Relaxed structures from a DFT study of P on As's site at the perfect screw dislocation in GaAs (F-43m)

They can include metastable forms and reference structures, such as a clean host or a free molecule. Learned potentials proposed many of the starting structures, and made any amorphous part.

The defect in the dipole's cell (As287Ga288P), relaxed in r2SCAN:
576
Lattice="21.2493 -19.6576 2.0034 20.655 19.6576 -2.0062 0 0 16.0337" pbc="T T T"
Ga 30.106 10.232 -0.971
As 27.776 9.465 -0.754
Ga 13.84 6.889 -0.676
As 13.844 9.343 -0.745
As 25.466 6.18 -0.562
Ga 16.157 10.178 -0.596
Ga 23.125 10.259 -0.566
As 16.154 12.633 -0.559
Ga 25.43 13.558 -0.591
As 18.512 6.124 -0.503
Ga 20.822 6.964 -0.486
As 20.811 9.42 -0.528
As 23.115 12.717 -0.505
Ga 18.463 13.475 -0.471
Ga 18.541 3.671 -0.359
As 18.44 15.929 -0.324
Ga 20.739 16.784 -0.294
Ga 40.73 0.402 0.027
As 20.662 19.233 -0.029
Ga 5.789 0.484 0.112
Ga 29.934 0.529 0.292
As 25.704 -3.64 0.382
Ga 14.123 -2.955 0.382
Ga 28 -2.739 0.443
As 5.688 2.924 0.385
Ga 35.978 3.607 0.432
As 33.67 2.733 0.606
Ga 8.004 3.697 0.62
As 11.854 -3.882 0.693
As 8.009 6.164 0.733
As 30.402 -6.941 0.835
Ga 11.811 -6.298 0.773
Ga 31.286 6.953 0.906
As 10.335 9.404 0.982
As 31.291 9.411 0.983
As 9.46 -6.97 1.12
Ga 10.329 6.942 1.062
Ga 32.711 -6.144 1.199
As 28.941 6.251 1.217
Ga 12.666 10.175 1.21
As 32.696 -3.66 1.293
As 12.728 2.785 1.331
Ga 28.951 3.829 1.291
Ga 26.616 10.279 1.294
As 15.018 6.092 1.375
As 17.325 9.378 1.427
As 24.297 9.452 1.422
As 26.616 12.741 1.365
Ga 14.981 13.45 1.43
Ga 7.041 -2.767 1.528
Ga 15.032 3.634 1.521
As 21.992 6.155 1.526
Ga 17.333 6.922 1.477
Ga 24.304 6.996 1.45
Ga 19.638 10.217 1.477
As 19.626 12.672 1.528
Ga 21.935 13.514 1.524
As 4.74 -3.64 1.586
Ga 35.029 -2.926 1.585
As 26.667 2.894 1.571
As 10.713 -0.568 1.66
As 19.712 2.851 1.682
Ga 22.015 3.699 1.666
As 21.899 15.967 1.682
As 34.885 -0.481 1.905
Ga 12.947 0.37 1.918
Ga 26.63 0.419 1.852
As 17.505 -0.453 2.024
As 24.353 -0.396 1.974
Ga 2.284 0.439 2.005
Ga 19.798 0.404 1.97
Ga 37.213 0.374 2.006
As 6.958 -0.332 2.096
As 20.007 -16.806 2.293
Ga 22.31 -15.952 2.308
As 22.196 -3.691 2.286
Ga 17.57 -2.904 2.275
Ga 24.496 -2.835 2.321
As 22.284 -13.497 2.444
As 19.922 -6.988 2.441
Ga 22.232 -6.144 2.444
As 15.27 -3.752 2.403
As 37.167 2.815 2.388
Ga 4.534 3.732 2.407
Ga 17.624 -12.744 2.492
Ga 24.596 -12.659 2.517
As 17.619 -10.286 2.543
As 24.594 -10.2 2.546
Ga 19.933 -9.444 2.491
Ga 15.28 -6.206 2.539
As 15.308 -13.586 2.591
As 26.912 -6.899 2.603
As 29.262 -3.606 2.591
Ga 10.612 -2.914 2.613
Ga 26.907 -9.355 2.678
As 9.176 3.014 2.722
Ga 32.474 3.636 2.744
Ga 12.965 -9.478 2.76
As 12.969 -7.028 2.773
Ga 29.24 -6.08 2.775
As 32.476 6.101 2.837
Ga 30.015 0.6 2.901
Ga 30.111 10.247 3.04
Ga 9.076 0.609 3.067
As 11.523 6.11 3.136
As 33.919 -7.031 3.198
Ga 8.289 -6.1 3.189
As 30.127 3.005 3.249
Ga 11.525 3.642 3.23
Ga 13.842 6.919 3.337
Ga 27.782 7.007 3.276
As 13.832 9.38 3.267
As 27.784 9.463 3.271
As 8.315 -3.629 3.362
Ga 31.559 -2.91 3.357
As 25.47 6.179 3.446
Ga 16.152 10.19 3.413
Ga 23.123 10.251 3.443
As 16.144 12.646 3.449
Ga 25.427 13.548 3.409
As 18.505 6.113 3.505
Ga 20.817 6.956 3.521
As 20.809 9.412 3.48
As 23.114 12.707 3.501
Ga 18.455 13.484 3.539
As 36.22 -3.754 3.569
Ga 3.544 -2.833 3.65
As 16.219 2.811 3.586
Ga 25.493 3.722 3.562
Ga 38.521 -2.905 3.697
As 23.187 2.888 3.688
Ga 18.531 3.657 3.65
As 18.425 15.939 3.689
Ga 20.727 16.79 3.72
As 38.453 -0.454 3.948
As 27.901 -0.337 3.868
As 3.386 -0.394 3.992
As 20.969 -0.423 3.995
Ga 16.266 0.372 3.967
Ga 23.249 0.44 3.963
Ga 40.747 0.402 4.002
As 20.635 19.239 3.996
As 13.938 -0.482 4.069
Ga 5.654 0.44 4.077
Ga 33.897 0.37 4.057
As 23.481 -16.77 4.288
Ga 18.825 -15.999 4.329
As 18.738 -3.726 4.292
Ga 21.038 -2.872 4.262
As 31.662 -0.566 4.31
Ga 18.762 -6.18 4.44
As 25.691 -3.638 4.388
Ga 14.078 -2.926 4.389
Ga 27.994 -2.769 4.439
As 5.71 2.909 4.395
As 18.8 -13.542 4.474
As 25.762 -13.472 4.528
Ga 21.113 -12.697 4.457
As 21.105 -10.24 4.498
Ga 23.419 -9.399 4.534
As 16.453 -7.021 4.528
As 23.411 -6.941 4.474
Ga 35.983 3.633 4.457
Ga 14.144 -12.763 4.642
Ga 16.457 -9.476 4.564
Ga 25.725 -6.096 4.562
As 33.679 2.785 4.645
Ga 28.075 -12.651 4.698
As 14.145 -10.311 4.712
As 28.076 -10.198 4.704
As 11.745 -3.662 4.679
Ga 7.997 3.835 4.68
As 30.409 -6.96 4.846
Ga 11.759 -6.148 4.774
As 7.987 6.257 4.756
Ga 30.401 -9.416 4.932
Ga 31.282 6.938 4.907
As 10.337 9.417 4.991
As 31.288 9.399 4.985
As 9.451 -6.947 5.137
Ga 10.333 6.958 5.069
Ga 32.762 -6.296 5.197
As 28.963 6.159 5.238
As 32.803 -3.88 5.276
Ga 12.664 10.185 5.253
Ga 26.604 10.287 5.299
As 12.721 2.736 5.369
Ga 28.959 3.692 5.352
As 15.013 6.074 5.379
As 17.324 9.375 5.43
As 24.294 9.445 5.43
As 26.6 12.74 5.376
Ga 7.061 -2.81 5.502
Ga 15.03 3.609 5.537
As 21.988 6.155 5.534
Ga 17.329 6.916 5.485
Ga 24.3 6.987 5.458
Ga 19.638 10.216 5.483
As 19.63 12.673 5.531
Ga 14.98 13.446 5.453
Ga 21.942 13.518 5.529
As 4.746 -3.656 5.586
Ga 35.073 -2.955 5.59
As 26.643 2.921 5.589
Ga 9.041 0.556 5.674
As 19.712 2.85 5.686
Ga 22.016 3.702 5.67
As 21.912 15.974 5.683
As 35.137 -0.506 5.934
Ga 19.786 0.401 5.945
Ga 26.739 0.482 5.859
As 17.503 -0.46 5.97
As 6.833 -0.389 6.026
As 24.437 -0.381 5.987
Ga 37.379 0.376 6.019
Ga 12.853 0.33 6.133
Ga 2.276 0.439 6.051
As 20.007 -16.808 6.296
Ga 22.309 -15.96 6.311
As 22.21 -3.682 6.302
Ga 17.562 -2.908 6.268
Ga 24.513 -2.824 6.339
As 15.263 -3.761 6.384
As 37.195 2.811 6.389
Ga 4.53 3.73 6.389
As 22.286 -13.504 6.451
Ga 17.63 -12.733 6.504
Ga 24.597 -12.662 6.526
Ga 19.937 -9.437 6.503
As 19.928 -6.981 6.455
Ga 15.277 -6.214 6.533
Ga 22.239 -6.137 6.456
As 15.316 -13.567 6.612
As 17.623 -10.277 6.556
As 24.588 -10.208 6.554
As 26.899 -6.927 6.605
As 29.221 -3.651 6.583
Ga 12.961 -9.483 6.733
Ga 26.907 -9.385 6.68
As 12.96 -7.028 6.72
As 9.171 2.87 6.654
Ga 29.219 -6.108 6.778
Ga 10.61 -3.015 6.826
Ga 32.433 3.643 6.786
As 31.644 -0.589 6.903
As 32.46 6.107 6.852
Ga 30.107 10.232 7.046
As 10.698 -0.589 7.083
As 11.507 6.105 7.139
Ga 8.268 -6.108 7.21
Ga 31.56 -3.015 7.16
Ga 11.48 3.642 7.205
As 33.912 -7.02 7.268
As 30.124 2.871 7.339
Ga 13.84 6.89 7.341
Ga 27.774 7.017 7.251
As 13.843 9.344 7.271
As 27.776 9.464 7.262
As 8.272 -3.651 7.403
Ga 16.156 10.178 7.421
Ga 25.43 13.557 7.425
As 18.513 6.123 7.514
As 25.467 6.179 7.455
Ga 20.824 6.963 7.531
As 20.812 9.419 7.489
Ga 23.127 10.257 7.45
As 16.153 12.634 7.458
As 23.115 12.715 7.512
Ga 18.463 13.475 7.546
As 36.213 -3.759 7.606
As 16.244 2.817 7.602
Ga 25.484 3.724 7.604
Ga 38.512 -2.908 7.722
Ga 3.561 -2.826 7.651
As 23.178 2.887 7.696
Ga 18.543 3.671 7.658
As 18.439 15.929 7.694
Ga 20.738 16.783 7.723
Ga 33.8 0.328 7.856
Ga 23.231 0.437 7.944
As 38.449 -0.461 8.021
As 3.485 -0.382 8.005
As 20.936 -0.419 7.992
As 27.783 -0.387 7.969
Ga 16.433 0.381 7.971
Ga 40.73 0.402 8.044
As 20.66 19.233 7.989
As 14.19 -0.503 8.057
Ga 5.789 0.483 8.13
As 23.473 -16.768 8.3
Ga 18.838 -15.989 8.338
As 18.723 -3.72 8.298
Ga 21.025 -2.868 8.266
Ga 29.992 0.556 8.32
Ga 18.752 -6.176 8.447
As 25.699 -3.656 8.402
Ga 14.123 -2.954 8.398
As 5.688 2.924 8.402
Ga 35.98 3.608 8.449
As 18.808 -13.537 8.481
As 25.764 -13.471 8.539
Ga 21.118 -12.696 8.463
As 21.108 -10.241 8.506
Ga 23.42 -9.402 8.543
As 16.44 -7.014 8.538
As 23.41 -6.947 8.484
Ga 28.012 -2.808 8.484
Ga 16.447 -9.472 8.574
Ga 25.725 -6.11 8.57
As 33.672 2.733 8.621
Ga 8.004 3.697 8.637
Ga 14.131 -12.747 8.655
Ga 28.071 -12.63 8.743
As 14.125 -10.284 8.721
As 28.076 -10.181 8.73
As 11.854 -3.882 8.71
Ga 11.812 -6.298 8.79
As 8.009 6.164 8.75
Ga 30.409 -9.409 8.947
As 30.402 -6.945 8.853
Ga 31.286 6.955 8.923
As 10.333 9.405 9.001
As 31.292 9.413 9
As 9.46 -6.97 9.137
Ga 10.329 6.943 9.08
Ga 32.71 -6.145 9.216
As 28.941 6.254 9.235
Ga 12.665 10.175 9.227
As 32.695 -3.66 9.309
As 12.728 2.786 9.347
Ga 28.951 3.832 9.314
Ga 26.617 10.278 9.31
As 15.018 6.092 9.392
As 17.325 9.378 9.443
As 24.298 9.45 9.44
As 26.617 12.74 9.381
Ga 14.98 13.45 9.447
Ga 7.041 -2.768 9.545
Ga 15.032 3.634 9.538
As 21.993 6.154 9.544
Ga 17.333 6.922 9.493
Ga 24.305 6.993 9.47
Ga 19.638 10.217 9.494
As 19.626 12.672 9.544
Ga 21.936 13.513 9.54
As 4.74 -3.64 9.603
Ga 35.029 -2.926 9.601
As 26.664 2.905 9.599
As 10.713 -0.567 9.676
As 19.714 2.85 9.7
Ga 22.016 3.699 9.685
As 21.899 15.966 9.699
As 34.885 -0.482 9.922
Ga 12.947 0.37 9.934
Ga 26.609 0.439 9.929
As 17.508 -0.452 10.042
As 24.342 -0.397 10.002
Ga 2.283 0.439 10.022
Ga 19.803 0.404 9.99
Ga 37.213 0.374 10.024
As 6.958 -0.332 10.113
As 20.007 -16.806 10.31
Ga 22.31 -15.952 10.325
As 22.196 -3.692 10.303
Ga 17.571 -2.904 10.291
Ga 24.498 -2.838 10.341
As 15.27 -3.751 10.42
As 37.167 2.814 10.405
Ga 4.534 3.732 10.424
As 22.284 -13.498 10.461
Ga 17.625 -12.744 10.509
Ga 24.595 -12.661 10.534
Ga 19.932 -9.444 10.509
As 19.921 -6.988 10.458
Ga 22.231 -6.144 10.461
As 15.309 -13.585 10.608
As 17.619 -10.286 10.56
As 24.592 -10.203 10.563
As 26.909 -6.904 10.621
Ga 15.28 -6.205 10.556
As 29.265 -3.626 10.622
Ga 10.612 -2.914 10.629
Ga 26.905 -9.359 10.695
As 9.176 3.014 10.739
Ga 12.966 -9.476 10.777
As 12.97 -7.027 10.79
Ga 29.24 -6.095 10.799
Ga 32.474 3.636 10.761
Ga 30.025 0.605 10.928
As 32.476 6.101 10.854
Ga 9.076 0.609 11.084
Ga 30.111 10.247 11.057
As 33.918 -7.031 11.215
Ga 8.289 -6.1 11.206
Ga 11.525 3.642 11.247
As 11.523 6.11 11.153
As 30.127 3.01 11.272
Ga 27.78 7.009 11.295
As 13.832 9.38 11.284
As 27.783 9.465 11.288
As 8.315 -3.629 11.379
Ga 31.561 -2.913 11.375
Ga 13.842 6.918 11.353
Ga 16.153 10.19 11.429
Ga 25.427 13.548 11.426
As 18.505 6.112 11.521
As 25.469 6.18 11.47
Ga 20.817 6.956 11.537
As 20.809 9.412 11.496
Ga 23.122 10.251 11.459
As 16.144 12.646 11.465
As 23.114 12.707 11.517
As 36.219 -3.753 11.587
As 16.219 2.811 11.602
Ga 25.493 3.722 11.592
Ga 18.456 13.483 11.555
Ga 38.52 -2.905 11.715
Ga 3.544 -2.834 11.666
As 23.187 2.887 11.709
Ga 18.53 3.657 11.667
As 18.425 15.939 11.705
Ga 20.727 16.79 11.736
As 27.911 -0.33 11.919
As 38.45 -0.454 11.967
As 3.386 -0.394 12.009
As 20.97 -0.422 12.02
Ga 16.266 0.372 11.984
Ga 23.251 0.44 11.993
Ga 40.744 0.402 12.02
As 20.635 19.239 12.012
As 13.938 -0.482 12.086
Ga 5.654 0.44 12.093
Ga 33.895 0.367 12.075
As 23.48 -16.77 12.305
Ga 18.825 -15.999 12.346
As 18.738 -3.726 12.31
Ga 21.038 -2.872 12.279
As 31.661 -0.569 12.332
As 25.69 -3.638 12.407
Ga 14.078 -2.927 12.406
As 5.71 2.909 12.412
As 18.8 -13.543 12.491
As 25.761 -13.472 12.545
Ga 21.112 -12.697 12.475
As 21.104 -10.241 12.515
As 16.453 -7.022 12.545
As 23.41 -6.941 12.491
Ga 18.762 -6.18 12.457
Ga 27.993 -2.767 12.458
Ga 35.982 3.632 12.474
Ga 16.457 -9.476 12.581
Ga 23.419 -9.399 12.551
Ga 25.724 -6.096 12.578
Ga 14.145 -12.763 12.659
Ga 28.075 -12.652 12.716
As 14.145 -10.311 12.73
As 28.075 -10.199 12.722
As 11.745 -3.662 12.696
As 33.677 2.782 12.662
Ga 7.998 3.835 12.697
Ga 11.759 -6.147 12.791
As 7.988 6.257 12.774
As 30.407 -6.959 12.872
Ga 31.281 6.936 12.924
Ga 30.4 -9.416 12.954
As 10.338 9.416 13.01
As 31.288 9.398 13.002
Ga 10.334 6.957 13.086
As 9.451 -6.946 13.154
Ga 32.762 -6.297 13.216
As 32.803 -3.882 13.295
As 28.96 6.161 13.256
Ga 12.665 10.184 13.27
Ga 26.604 10.289 13.317
As 12.721 2.735 13.386
Ga 28.952 3.695 13.373
As 15.013 6.074 13.396
As 17.324 9.375 13.447
As 24.292 9.448 13.448
As 26.6 12.741 13.393
Ga 7.061 -2.81 13.519
Ga 17.329 6.916 13.501
Ga 24.298 6.991 13.477
Ga 19.638 10.216 13.5
As 19.63 12.673 13.547
Ga 14.981 13.446 13.47
Ga 21.942 13.518 13.545
As 4.747 -3.656 13.602
Ga 35.072 -2.956 13.609
As 26.646 2.901 13.616
Ga 15.029 3.609 13.554
As 21.986 6.156 13.551
Ga 9.041 0.556 13.69
As 19.711 2.851 13.704
Ga 22.014 3.703 13.689
As 21.912 15.974 13.699
Ga 26.776 0.456 13.945
As 17.499 -0.461 13.988
As 35.13 -0.507 13.957
As 6.833 -0.389 14.043
As 24.454 -0.379 14.015
Ga 19.781 0.401 13.964
Ga 37.373 0.376 14.039
Ga 12.852 0.329 14.149
Ga 2.276 0.439 14.068
As 20.006 -16.808 14.314
Ga 22.309 -15.959 14.328
As 22.208 -3.682 14.319
Ga 17.561 -2.909 14.285
As 15.262 -3.761 14.401
Ga 24.509 -2.821 14.357
As 37.194 2.811 14.406
Ga 4.53 3.731 14.406
As 22.286 -13.504 14.468
Ga 17.629 -12.734 14.521
Ga 24.597 -12.661 14.543
Ga 19.937 -9.437 14.521
As 19.928 -6.981 14.472
Ga 22.24 -6.137 14.474
As 15.315 -13.568 14.629
As 17.623 -10.277 14.574
As 24.589 -10.206 14.571
As 26.899 -6.925 14.622
Ga 15.276 -6.215 14.55
As 29.217 -3.634 14.604
Ga 26.907 -9.383 14.698
As 12.959 -7.029 14.737
As 9.171 2.87 14.671
Ga 12.96 -9.484 14.75
Ga 29.213 -6.096 14.8
Ga 10.61 -3.015 14.843
Ga 32.425 3.632 14.804
As 31.627 -0.588 14.925
As 32.455 6.099 14.868
As 10.697 -0.589 15.101
Ga 8.268 -6.107 15.227
Ga 31.561 -3.013 15.178
Ga 11.48 3.641 15.222
As 11.508 6.103 15.155
As 33.913 -7.021 15.286
Ga 27.772 7.019 15.268
As 8.272 -3.65 15.42
As 30.112 2.854 15.353
As 36.214 -3.759 15.623
As 16.242 2.817 15.618
Ga 25.485 3.725 15.617
Ga 38.513 -2.908 15.739
Ga 3.561 -2.826 15.667
As 23.178 2.887 15.712
Ga 33.788 0.328 15.879
As 38.449 -0.461 16.038
As 3.486 -0.382 16.021
As 20.933 -0.42 16.008
P 27.786 -0.381 15.997
Ga 16.429 0.381 15.988
Ga 23.228 0.435 15.959
As 14.188 -0.504 16.074
As 23.473 -16.767 16.317
As 18.721 -3.721 16.315
Ga 21.023 -2.868 16.282
Ga 18.837 -15.989 16.355
As 18.809 -13.537 16.498
Ga 21.119 -12.694 16.48
As 21.11 -10.239 16.523
As 23.416 -6.94 16.501
Ga 18.751 -6.176 16.464
As 25.764 -13.471 16.556
Ga 16.445 -9.474 16.591
Ga 23.423 -9.396 16.56
As 16.439 -7.016 16.555
Ga 25.733 -6.098 16.587
Ga 14.127 -12.752 16.672
As 14.123 -10.287 16.738
As 28.076 -10.179 16.747
Ga 28.071 -12.629 16.76
Ga 30.408 -9.406 16.963
